At the r2SCAN+U level, Sr3Cr2ZrO9 [#5] shows a Bader volume averaged over Sr sites of 15.7 Å^3, a Bader volume averaged over Cr sites of 6.7 Å^3, a Bader volume averaged over Zr sites of 9.5 Å^3 and a Bader volume averaged over O sites of 12.4 Å^3.

According to DFT (r2SCAN), V14Al [#136] has a Bader volume averaged over V sites of 13.6 Å^3 and a Bader volume averaged over Al sites of 14.6 Å^3.

According to DFT (r2SCAN), CaRhGa [#129] has a Bader volume averaged over Ca sites of 15.4 Å^3, a Bader volume averaged over Rh sites of 21.2 Å^3 and a Bader volume averaged over Ga sites of 26.5 Å^3.

According to DFT (r2SCAN), La2Pt3GeSi4 [P-4m2] has a Bader volume averaged over La sites of 20.3 Å^3, a Bader volume averaged over Pt sites of 24.0 Å^3, a Bader volume averaged over Ge sites of 18.2 Å^3 and a Bader volume averaged over Si sites of 13.5 Å^3.

According to DFT (r2SCAN), RuIr2Zn [P4/mmm] has a Bader volume averaged over Ru sites of 12.5 Å^3, a Bader volume averaged over Ir sites of 16.2 Å^3 and a Bader volume averaged over Zn sites of 10.4 Å^3.

According to DFT (r2SCAN), Ta3V8Al [#156] has a Bader volume averaged over Ta sites of 18.2 Å^3, a Bader volume averaged over V sites of 13.4 Å^3 and a Bader volume averaged over Al sites of 14.7 Å^3.

According to r2SCAN+U+rVV10, RbIn2CrBr6 [#14] has a Bader volume averaged over Rb sites of 28.9 Å^3, a Bader volume averaged over In sites of 31.1 Å^3, a Bader volume averaged over Cr sites of 10.3 Å^3 and a Bader volume averaged over Br sites of 36.0 Å^3.

According to DFT (r2SCAN), Ce8CoGa3 [#186] has a Bader volume averaged over Ce sites of 24.2 Å^3, a Bader volume averaged over Co sites of 20.4 Å^3 and a Bader volume averaged over Ga sites of 28.3 Å^3.

At the DFT (r2SCAN) level, MgTi4S8 [R-3m] shows a Bader volume averaged over Mg sites of 5.7 Å^3, a Bader volume averaged over Ti sites of 8.9 Å^3 and a Bader volume averaged over S sites of 26.1 Å^3.

At the DFT (r2SCAN) level, MnCu6Zn [C2/m] shows a Bader volume averaged over Mn sites of 11.1 Å^3, a Bader volume averaged over Cu sites of 12.3 Å^3 and a Bader volume averaged over Zn sites of 11.7 Å^3.

According to DFT (r2SCAN), Hf2PdCu3Al2 [#115] has a Bader volume averaged over Hf sites of 13.5 Å^3, a Bader volume averaged over Pd sites of 22.0 Å^3, a Bader volume averaged over Cu sites of 16.9 Å^3 and a Bader volume averaged over Al sites of 10.5 Å^3.

According to DFT (r2SCAN), Sr2Rh6P5 [#139] has a Bader volume averaged over Sr sites of 18.5 Å^3, a Bader volume averaged over Rh sites of 16.4 Å^3 and a Bader volume averaged over P sites of 18.1 Å^3.

According to DFT (r2SCAN), Li5Ce3S8 [#166] has a Bader volume averaged over Li sites of 4.0 Å^3, a Bader volume averaged over Ce sites of 18.5 Å^3 and a Bader volume averaged over S sites of 32.2 Å^3.

According to r2SCAN+U, CuAuF6 [#14] has a Bader volume averaged over Cu sites of 8.6 Å^3, a Bader volume averaged over Au sites of 13.2 Å^3 and a Bader volume averaged over F sites of 13.9 Å^3.

At the r2SCAN+U level, Ca2V3O8 [#173] shows a Bader volume averaged over Ca sites of 12.7 Å^3, a Bader volume averaged over V sites of 7.1 Å^3 and a Bader volume averaged over O sites of 14.4 Å^3.

According to r2SCAN+rVV10, TlPt2S3 [#166] has a Bader volume averaged over Tl sites of 28.2 Å^3, a Bader volume averaged over Pt sites of 17.9 Å^3 and a Bader volume averaged over S sites of 22.3 Å^3.

According to r2SCAN+rVV10, ScPS4 [#2] has a Bader volume averaged over Sc sites of 10.4 Å^3, a Bader volume averaged over P sites of 9.8 Å^3 and a Bader volume averaged over S sites of 27.9 Å^3.

At the r2SCAN+rVV10 level, Fr4I3Cl [Cmmm] shows a Bader volume averaged over Fr sites of 47.3 Å^3, a Bader volume averaged over I sites of 62.7 Å^3 and a Bader volume averaged over Cl sites of 43.2 Å^3.

According to r2SCAN+U, CrTaO4 [#12] has a Bader volume averaged over Cr sites of 7.8 Å^3, a Bader volume averaged over Ta sites of 9.6 Å^3 and a Bader volume averaged over O sites of 14.0 Å^3.

According to DFT (r2SCAN), TbNiZn [#189] has a Bader volume averaged over Tb sites of 17.1 Å^3, a Bader volume averaged over Ni sites of 18.3 Å^3 and a Bader volume averaged over Zn sites of 17.2 Å^3.

At the DFT (r2SCAN) level, Ag3RhF6 [#14] shows a Bader volume averaged over Ag sites of 18.2 Å^3, a Bader volume averaged over Rh sites of 11.7 Å^3 and a Bader volume averaged over F sites of 12.3 Å^3.

According to r2SCAN+rVV10, RbAcS2 [R-3m] has a Bader volume averaged over Rb sites of 29.1 Å^3, a Bader volume averaged over Ac sites of 25.4 Å^3 and a Bader volume averaged over S sites of 37.7 Å^3.

At the DFT (r2SCAN) level, Sr3Pt2Al9 [#71] shows a Bader volume averaged over Sr sites of 18.8 Å^3, a Bader volume averaged over Pt sites of 38.7 Å^3 and a Bader volume averaged over Al sites of 18.0 Å^3.

At the DFT (r2SCAN) level, Y2CSe [P63/mmc] shows a Bader volume averaged over Y sites of 14.7 Å^3, a Bader volume averaged over C sites of 21.7 Å^3 and a Bader volume averaged over Se sites of 30.3 Å^3.

According to DFT (r2SCAN), Y5RhS4 [I4/mmm] has a Bader volume averaged over Y sites of 15.3 Å^3, a Bader volume averaged over Rh sites of 31.1 Å^3 and a Bader volume averaged over S sites of 27.2 Å^3.

According to r2SCAN+rVV10, LiTl3O2 [#12] has a Bader volume averaged over Li sites of 2.9 Å^3, a Bader volume averaged over Tl sites of 28.1 Å^3 and a Bader volume averaged over O sites of 14.7 Å^3.

At the DFT (r2SCAN) level, La8Co3Ir2 [C2/m] shows a Bader volume averaged over La sites of 28.9 Å^3, a Bader volume averaged over Co sites of 26.4 Å^3 and a Bader volume averaged over Ir sites of 35.5 Å^3.

At the DFT (r2SCAN) level, K6Be8O11 [#2] shows a Bader volume averaged over K sites of 19.0 Å^3, a Bader volume averaged over Be sites of 1.5 Å^3 and a Bader volume averaged over O sites of 17.0 Å^3.

At the r2SCAN+U level, V2O2F3 [#9] shows a Bader volume averaged over V sites of 7.4 Å^3, a Bader volume averaged over O sites of 12.9 Å^3 and a Bader volume averaged over F sites of 13.5 Å^3.

At the r2SCAN+U level, NaCaFeF6 [#150] shows a Bader volume averaged over Na sites of 8.0 Å^3, a Bader volume averaged over Ca sites of 12.2 Å^3, a Bader volume averaged over Fe sites of 7.2 Å^3 and a Bader volume averaged over F sites of 16.0 Å^3.

According to r2SCAN+rVV10, C8H7NS [#4] has a Bader volume averaged over C sites of 10.9 Å^3, a Bader volume averaged over H sites of 6.3 Å^3, a Bader volume averaged over N sites of 21.4 Å^3 and a Bader volume averaged over S sites of 24.9 Å^3.

At the DFT (r2SCAN) level, CoIr6Zn [#12] shows a Bader volume averaged over Co sites of 9.3 Å^3, a Bader volume averaged over Ir sites of 15.2 Å^3 and a Bader volume averaged over Zn sites of 9.3 Å^3.